FePrB₄ (Pbam, no. 55) by r²SCAN -> mass per unit volume 6.28 g/cm^3, density of states at the Fermi level 0.20 per eV per atom
Au₅Ca (P6/mmm, no. 191) by r²SCAN -> mass per unit volume 13.74 g/cm^3, energy above the lowest-energy combination of other phases 10 meV atom⁻¹, cohesive energy 3.63 eV/atom, density of states at the Fermi level 0.29 per eV per atom
AlMnSi (C2/c, no. 15) by r²SCAN -> mass per unit volume 5.13 g/cm^3, energy above the lowest-energy combination of other phases 122 meV atom⁻¹, cohesive energy 4.03 eV/atom
AlB2-type vanadium diboride by r²SCAN -> mass per unit volume 5.18 g/cm^3, cohesive energy 6.46 eV/atom, density of states at the Fermi level 0.394 per eV per atom; vs measured: density 5.1 g/cm³ (AlB2 type, X-ray density), cohesive energy 6.43 eV per atom (hexagonal, atomization energy from thermochemical data at 298 K)
Al3VO6 (C2/m) by r2SCAN+U -> mass per unit volume 3.84 g/cm^3, energy above the lowest-energy combination of other phases 30 meV atom⁻¹
AgLa₂LiTe₄ (P-4, no. 81) by r2SCAN+rVV10 -> mass per unit volume 5.58 g/cm^3, energy above the lowest-energy combination of other phases 88 meV atom⁻¹, cohesive energy 4.25 eV/atom
CsMgBi (P4/nmm) by r²SCAN -> mass per unit volume 5.24 g/cm^3, energy above the lowest-energy combination of other phases -125 meV atom⁻¹, cohesive energy 2.19 eV/atom
Zn₂Tl₃K₈F₁₅ (I4mm, no. 107) by r²SCAN -> mass per unit volume 4.45 g/cm^3, cohesive energy 3.69 eV/atom
Ni₂₅Si₉ (P-3, no. 147) by r²SCAN -> mass per unit volume 7.90 g/cm^3, energy above the lowest-energy combination of other phases 12 meV atom⁻¹, cohesive energy 5.10 eV/atom, density of states at the Fermi level 0.56 per eV per atom
AlMn₉ (P4/nmm, no. 129) by r²SCAN -> mass per unit volume 5.86 g/cm^3, energy above the lowest-energy combination of other phases 46 meV atom⁻¹, cohesive energy 3.29 eV/atom, density of states at the Fermi level 0.68 per eV per atom
K2BaAu4 (Immm) by r²SCAN -> mass per unit volume 7.77 g/cm^3, energy above the lowest-energy combination of other phases 29 meV atom⁻¹
Nb₄Hf₂Ge₆Sb₅Te (P4mm, no. 99) by r²SCAN -> mass per unit volume 8.87 g/cm^3, cohesive energy 4.70 eV/atom, density of states at the Fermi level 0.295 per eV per atom
NaRbSi₄O₉ (R3, no. 146) by r²SCAN -> mass per unit volume 2.57 g/cm^3, energy above the lowest-energy combination of other phases 38 meV atom⁻¹, cohesive energy 5.87 eV/atom
NaMg5Cr4Si5O20(AsO4) (I-4c2) by r2SCAN+U -> mass per unit volume 3.94 g/cm^3, energy above the lowest-energy combination of other phases 53 meV atom⁻¹
CuTa₂₆ (Im-3m, no. 229), without spin polarization by r²SCAN -> mass per unit volume 16.41 g/cm^3, cohesive energy 7.78 eV/atom, density of states at the Fermi level 1.086 per eV per atom
CsTaW3Te2S6 (P-6m2) by r2SCAN+rVV10 -> mass per unit volume 6.51 g/cm^3, energy above the lowest-energy combination of other phases -4 meV atom⁻¹, cohesive energy 5.34 eV/atom
Cs4Ta2Ni3Zn2As7 (P-4m2) by r2SCAN+rVV10 -> mass per unit volume 6.45 g/cm^3, energy above the lowest-energy combination of other phases 32 meV atom⁻¹, cohesive energy 3.82 eV/atom, density of states at the Fermi level 0.21 per eV per atom
Ta₂Zn₂Cd₂O₉ (P-3c1, no. 165) by r²SCAN -> mass per unit volume 7.92 g/cm^3, energy above the lowest-energy combination of other phases 46 meV atom⁻¹, cohesive energy 5.33 eV/atom
Hf₂Sc₃NaN₆ (P-3m1, no. 164) by r²SCAN -> mass per unit volume 6.92 g/cm^3, cohesive energy 6.48 eV/atom
CaLa4Te4 (I4/m) by r²SCAN -> mass per unit volume 5.63 g/cm^3, energy above the lowest-energy combination of other phases 111 meV atom⁻¹, cohesive energy 4.53 eV/atom, density of states at the Fermi level 0.71 per eV per atom
LiBiO₄H₂ (Pm, no. 6) by r2SCAN+D4 -> mass per unit volume 5.62 g/cm^3, energy above the lowest-energy combination of other phases 84 meV atom⁻¹
Co₂Fe₃Si₃ (P6₃/mcm, no. 193) by r²SCAN -> mass per unit volume 6.90 g/cm^3, energy above the lowest-energy combination of other phases 61 meV atom⁻¹, cohesive energy 4.98 eV/atom, density of states at the Fermi level 0.44 per eV per atom
SnMg₄Ge₁₁Se₂₄ (P312, no. 149) by r2SCAN+rVV10 -> mass per unit volume 5.00 g/cm^3, energy above the lowest-energy combination of other phases 39 meV atom⁻¹, cohesive energy 3.51 eV/atom
ZnMg₂O₃ (C2/m, no. 12) by r²SCAN -> mass per unit volume 4.75 g/cm^3, energy above the lowest-energy combination of other phases 32 meV atom⁻¹, cohesive energy 4.73 eV/atom